When Si on Hf's site in HfZrO4 [Pc] (net spin 1 μB at charge -1 and 0 μB at charge -2) is calculated with DD-r2SCAN (remark: a lower electronic state was found; such values missed their lab check), the E_opt (vertical), electron photoionization to the conduction band from charge -2 is 2.20 eV.
When the gas-phase protolysis Ta((CH3)3CN)(N(CH3)2)3 + (CH3)2NNH2 → Ta(CH3N(CH3)NH)((CH3)3CN)(N(CH3)2)2 + HN(CH3)2 is calculated with transition-state theory with Eckart tunneling on PBE0-D3(BJ)//ωB97X-D3(BJ) (remark: the same calculation in ωB97M-V missed its lab check on rates), the log₁₀ of the second-order rate constant (cm³ molecule⁻¹ s⁻¹) in the infinite-pressure limit at 100 °C is -18.8, the log₁₀ of the second-order rate constant (cm³ molecule⁻¹ s⁻¹) in the infinite-pressure limit at 200 °C is -18.4, the log₁₀ of the second-order rate constant (cm³ molecule⁻¹ s⁻¹) in the infinite-pressure limit at 300 °C is -18.1 and the log₁₀ of the second-order rate constant (cm³ molecule⁻¹ s⁻¹) in the infinite-pressure limit at 400 °C is -17.8.
We ran r2SCAN on r2SCAN+rVV10 geometries on a surface Mo atom (bonded to 10 Mo, and to F and Ta of the adsorbate; level with the adsorbate-free surface's top heavy atom) beside intact adsorbed TaF5 on clean Mo(110) (coverage 0.89 per nm²) (remark: partly dissociated, with a bond stretched by over 18%) and found that its Q_Bader of Mo (ground state) is 0.03 e and its Bader charge of Mo with the core hole (hole charge included) is -0.43 e.
When the recoil ejection of SiF2 from the surface of SiO₂(0001) (α-quartz) slab with a bare, siloxane-closed surface and 4.9 HF per nm² added (kick along the outward normal to the group SiF2 as a whole, which has 2 Si-O bonds to the surface and whose Si lies 1.34 Å below the highest atom, 1.44 nm² cell at 0 K, one trajectory after a recoil of 17.77 eV, the departing fragment being the kicked atoms with any ligands that hung on them, less any that have broken away) is calculated with r2SCAN molecular dynamics (remark: may be off, as the trajectory didn't conserve energy well), the m_sph of the departing fragment at t = 7.51 fs is 0.00 μ_B, the m_sph of the departing fragment at t = 16.42 fs is 0.00 μ_B, the m_sph of the departing fragment at t = 25.98 fs is 0.00 μ_B, the m_sph of the departing fragment at t = 42.45 fs is 0.00 μ_B, the m_sph of the departing fragment at t = 78.45 fs is 0.00 μ_B and the m_sph of the departing fragment at t = 153.45 fs is 0.00 μ_B.
When an ordinary near-interface As–As bond in Al₂O₃/GaAs(001) (As-terminated substrate) (1.5 Å into the GaAs from interface 2, the lower As-terminated (001) face of GaAs against Al2O3, total charge 0, reaction: As-As + H2O → As-OH + H-As) is calculated with r2SCAN+rVV10 (remark: one path at one site in one model; may include a change elsewhere in the stack; not checked against measurements), the reaction energy, ΔE is 1.14 eV.
We ran r2SCAN+rVV10 on polar orthorhombic HfO₂ (space group 29) with cation-site Pr at 6.25% and compensating O vacancies on 1.56% of the O sublattice (stress-free, one quasi-random Hf30Pr2O63 cell, uniform polarization reversal with the polar and spacer layers swapping roles) (remark: another path to the same state is lower; 4f levels left out) and found that its volume per cation site (TS) is 35.59 Å³ and its calculated band-gap energy (at the transition state) is 4.01 eV.
We ran rev-vdW-DF2 on a H-WTe₂ monolayer on polar monolayer Ga₂S₃ with the α-In₂Se₃ structure (1×1 on 1×1 cells, the polar layer strained to fit, the polar layer's dipole towards H-WTe2, which lies on its fourfold side) (remark: not checked against measurements) and found that its Ev vs. top-surface vacuum level is -4.924 eV and its conduction band minimum relative to the top vacuum level is -3.781 eV.
We ran r²SCAN on an O atom (bonded to 2 Ga and 1 Zn; 3.93 Å from the defect) at an O vacancy (charge 0; the missing O was bonded to 1 Ga and 3 Zn; nearest metals Zn at 1.6 Å, Zn at 1.6 Å, Zn at 1.9 Å, Ga at 2.2 Å and Ga at 3.2 Å) in amorphous Ga-Zn-O with Ga:Zn = 1:1 (remark: such values missed their lab check; a learned potential made the glass; the sign means little, as η is near 1) and found that its ¹⁷O NMR quadrupolar coupling parameter C_Q is -4.31 MHz and its η (EFG) is 0.97.
We ran r²SCAN on a Ga atom (bonded to 4 O; 1.57 Å from the defect) at an O vacancy (charge +2; the missing O was bonded to 2 Ga; nearest metals Ga at 1.6 Å, Ga at 2.7 Å, Zn at 2.8 Å, Ga at 3.1 Å and In at 3.5 Å) in amorphous multicomponent oxide with In, Ga and Zn cations in a mole ratio of 1:3:2 (remark: not checked against measurements; a learned potential made the glass; includes a lasting rearrangement of the glass; without the cell's charged background, about 0.2 eV higher per unit of positive charge; with the core hole its sign may differ) and found that its initial-state Ga 1s binding energy relative to the average for gallium in the defect-free film is -0.04 eV and its initial-state gallium 1s core-electron binding energy minus that of the same atom without the defect is 0.32 eV.
When the cleavage of the B–O bond in the borosilicate glass model cluster B(OH)₂-OSi(OH)₃ by aqueous HF (4 further explicit waters, etchant at 1 mol/L, associative path) is calculated with ωB97M-V/SMD//B3LYP-D4 (remark: this method missed its lab check), the electronic energy of the product complex relative to the isolated reactants is -55.8 kJ/mol.
When the gas-phase dissociation Sb(NEtMe)2(OH)⁺ → Sb(NEtMe)(OH) + NEtMe⁺ (rearranged) is calculated with ωB97M-V//ωB97X-D3(BJ) (remark: not checked against measurements), the dissociation energy at 0 K is 0.43 eV.
When a cluster of 6 Mn atoms on a single layer of 1T-HfS₂ (lowest form found, unreacted with the surface) is calculated with HSE06+D3(BJ)//r2SCAN+rVV10 (remark: the same calculation in r2SCAN+rVV10 missed its lab check; the program warned about an electronic state), the binding energy per atom relative to isolated adatoms (positive = bound) is -0.05 eV.
We ran r²SCAN on an In atom (bonded to 5 O; 3.68 Å from the defect) at an O vacancy (charge +2; the missing O was bonded to 2 In and 2 Zn; nearest metals Zn at 2.3 Å, In at 2.3 Å, In at 2.3 Å, Zn at 2.8 Å and Zn at 3.2 Å) in amorphous multicomponent oxide with In, Ga and Zn cations in a mole ratio of 1:1:2 (remark: not checked against measurements; a learned potential made the glass; without the cell's charged background, about 0.2 eV higher per unit of positive charge; with the core hole its sign may differ) and found that its initial-state In 1s binding energy relative to the average for indium in the defect-free film is 0.02 eV and its initial-state indium 1s core-electron binding energy minus that of the same atom without the defect is 0.12 eV.
We ran RPBE on r2SCAN+rVV10 geometries on lone V atom on a free-standing 1H-MoS₂ sheet, one layer thick, with Re substituting for one Mo (remark: not checked against measurements; a trap on the path costs more to leave; assumes that the spin changes freely) and found that its permeation barrier across the sheet, referenced to the landing site is 1.22 eV.
When a regular Ge-Ge bond with an added F atom near the GeO₂/Ge(001) interface (1.1 Å into the Ge from interface 1) is calculated with r²SCAN (remark: one site in one model; one charge is only metastable; the same calculation in HSE06 missed its lab check), the (0/-1) charge transition level above the Ge VBM is -0.11 eV.
We ran r²SCAN on La_W in tungsten [Im-3m] and found that its q_Bader(La) is 0.39 e, its local magnetic moment on La is 0 μ_B, its defect relaxation volume is 7.8 Å³ and its nearest La–W separation is 2.79 Å.
When Sn at the (10-13)[1-210] symmetric tilt grain boundary in hcp Ru (substituting for Ru, 1.5 solute atoms per nm²) is calculated with r2SCAN + Landauer transport (remark: this method missed its lab check on pure metals' clean boundaries; may not be converged), the segregation-induced change in GB specific resistance is 0.121 fΩ m², the AR is 0.439 fΩ m², the ⟨R⟩, average electron reflection probability is 43.6 % and the G/A (Landauer) is 0.9938 ×10¹⁵ S/m².
We ran RPBE on a single Pt adatom on a pseudomorphic Ru monolayer on Pt(111) (remark: not checked against measurements; the added element's arrangement is assumed) and found that its Ed (hopping, easiest direction) is 0.449 eV.
When In2O3 (Ia-3) with I on 1.04% of the O sites (4.8×10²⁰ cm⁻³) (periodic array of neutral dopants, at the undoped r2SCAN lattice, no spin-orbit coupling) is calculated with r²SCAN (remark: the same calculation in HSE06 missed its lab check), the calculated shift in bandgap energy from the undoped to the doped crystal (host-like band edges) is 0.026 eV.
When interstitial Ru in 4H-SiC [P63mc] (4H polytype, charge -1, spin 1/2, about C1 symmetry, nucleus: C with 4 Si at 1.85 to 1.89 Å, 4.7 Å from the atom with the most spin) is calculated with DD-PBE0 on HSE06 geometries, the ¹³C Fermi contact term a is 22.5 MHz, the dipolar part of the ¹³C hyperfine interaction, (A∥ − A_iso)/2 is 2.07 MHz and the spin density integrated over the atom's Voronoi cell is 0.021 electrons.
When a ferroelectric o-phase (Pca21) HfO₂ (001) layer between two grounded N-terminated TiN (111) contacts (8 cation planes thick, rock-salt TiN strained to fit the film, abrupt single-domain model, polarization counted from cubic fluorite) is calculated with PBEsol on r2SCAN+rVV10 geometries (remark: the same calculation in HSE06 missed its lab check; an electrode reconstructed), the electron barrier Φe at the interface with negative bound polarization charge is 2.61 eV, the EC − EF at the interface that the polarisation points towards is 4.38 eV, the p-type SBH (polarization away from the interface) is 1.88 eV and the EF − EV at the interface that the polarisation points towards is 0.11 eV.
We ran PBEsol on rescaled r2SCAN geometries on B migration by the interstitial mechanism in Ti2N [P42/mnm] (remark: not checked against measurements) and found that its Em (3D diffusion, without ZPE) is 2.82 eV and its ZPE-corrected 3D migration barrier (ZPE from r2SCAN) is 2.80 eV.
We ran r²SCAN on an O vacancy in the interfacial region between Al₂O₃ and the In-terminated InP(001) substrate (3.5 Å into the amorphous Al2O3 from interface 1, the upper cation-terminated (001) face of InP against Al2O3, at a site bonded to 3 Al) (remark: one site in one model; shallow levels aren't counted; includes a wider rearrangement of the stack; a lower structure may be missing) and found that its lowest-energy charge state over the entire InP bandgap is 2 e.
When interstitial B beneath the TiN(100) surface (1.4 B atoms/nm², most stable site 2.15 to 4.3 Å deep) is calculated with rev-vdW-DF2, the smallest of the three boron vibration frequencies in the rigid-lattice approximation is 763 cm^-1, the vibrational wavenumber of B in the frozen host (intermediate mode of three) is 787 cm^-1 and the highest of three vibrational eigenfrequencies with only the B atom free to move is 810 cm^-1.
We ran PBEsol on HSE06 geometries on the Ca_Al–Si_Al center in alpha-alumina (charge +1, spin 1/2, about C1 symmetry, nucleus: O with 4 Al at 1.84 to 1.98 Å, 2.8 Å from the atom with the most spin) and found that its Fermi contact hyperfine coupling a_iso of ¹⁷O is -2.09 MHz, its uniaxial hyperfine constant b of the oxygen-17 nucleus (A∥ = a + 2b) is -5.58 MHz, its ¹⁷O CQ is 1.90 MHz and its spin density integrated over the atom's Voronoi cell is 0.034 electrons.
We ran rev-vdW-DF2 on the surface reaction CH₂C(O)CHC(CH₂)O* + O* ⟶ CH₂C(O)CHC(CH)O* + OH* on the Rh(100) slab and found that its length of the breaking C-H bond in the transition state is 1.52 Å, its H–O distance in the transition state, forming bond is 1.16 Å, its modulus of the imaginary harmonic frequency of the transition structure on a rigid slab is 1198 cm^-1, its q_Bader(ads) at the TS is -1.54 e and its zero-point vibrational energy correction to the forward reaction barrier is -0.15 eV.
When a vanadium substitutional on Zn in indium gallium zinc oxide [R3m] (ordered model, charge +1, 2 unpaired electrons, no free-carrier scattering, 1e20 defects/cm³, averaged over directions) is calculated with HSE06 (partly with r2SCAN force constants) + T-matrix and Boltzmann transport (remark: the same calculation in r2SCAN missed its lab check on dopants that give free carriers; the defect's scattering is probably a little low; leaves out scattering by the defect's spin or reorientation; the real, disordered material conducts heat much less well), the phononic thermal conductivity kph at 200 K is 40.1 W m-1 K-1, the phononic thermal conductivity kph at 400 K is 16.6 W m-1 K-1 and the phononic thermal conductivity kph at 600 K is 10.4 W m-1 K-1.
We ran r2SCAN on HSE06 geometries on Cr_Ti in rutile (titanium dioxide) (charge 0, spin 1, about C2 symmetry, nucleus: Cr with 6 O at 1.76 to 2.08 Å, part of the defect and with the most spin) (remark: transition-metal guests' couplings missed their lab check; the orbital term is left out, and may be large; in a test radical the isotropic part was over 25% off the all-electron value) and found that its chromium-53 anisotropic hyperfine coupling T (A∥ = a_iso + 2T) is -8.56 MHz.
When an O atom (bonded to 3 In and 1 Zn; 3.08 Å from the defect) at an O vacancy holding two H (charge 0; as two H on metals; the missing O was bonded to 2 In, 1 Ga and 1 Zn; nearest metals In at 2.0 Å, In at 2.2 Å, Ga at 2.3 Å, Zn at 2.8 Å and Ga at 3.3 Å) in amorphous In-Ga-Zn oxide (In:Ga:Zn = 3:1:2) is calculated with LAK on r2SCAN geometries (remark: such values missed their lab check; a learned potential made the glass; includes a lasting rearrangement of the glass), the ¹⁷O NMR quadrupolar coupling parameter C_Q is 2.14 MHz.
We ran r2SCAN on HSE06 geometries on Y_Hf in polar orthorhombic hafnium oxide [Pca2₁] (charge +1, spin 1, about C1 symmetry, nucleus: Hf with 7 O at 2.02 to 2.18 Å, 2.18 Å from the atom with the most spin) (remark: a lower, rearranged state exists; the defect's images may have set the spin's place; the electron may be partly the host's own) and found that its spin density integrated over the atom's Voronoi cell is -0.021 electrons.
When an H atom (of a hydroxyl; nearest O at 0.984 and 1.99 Å; its O has Ga at 1.90 Å (which has 4 O), Ga at 2.05 Å (5 O)) at interstitial H (charge +1; as a hydroxyl; nearest metals Ga at 2.4 Å, Ga at 2.4 Å, Ga at 2.8 Å, Zn at 3.0 Å and Ga at 3.1 Å) in amorphous multicomponent oxide with In, Ga and Zn cations in a mole ratio of 1:4:1 is calculated with r²SCAN (remark: such values missed their lab check, which had only other elements; a learned potential made the glass), the nuclear quadrupole coupling constant C_Q of ²H is 0.237 MHz and the η (EFG) is 0.07.
When the band of the scissor of SiH2 bonded to Cl and Ge (one mode per cell) at the reacting site after the step SiH2Cl2(g) → SiH2Cl* + Cl* (at two bonded surface atoms (bare Si and bare Ge)) on Si(110) surface with all other sites capped by H (1.3 nm² cell) is calculated with PBEsol (remark: not checked against measurements; the product may have lower forms), the IR band intensity per simulation cell (electric field along the surface normal) is 4.7 km/mol.